We ran PET-MAD-S 1.6+D3(BJ) (machine-learned potential) on tetragonal ordered Zn0.5Hg0.5Se in P-4m2, no. 115 and found that its energy of mixing from ZnSe and HgSe in the F-43m structure is 16.13 meV/atom.

When Zn3HgSe4 in P-43m is calculated with DFT-HSE06 (remark: doubtful: it includes the strain energy of another functional's geometry), the energy of mixing from ZnSe and HgSe in the F-43m structure is 13.13 meV/atom.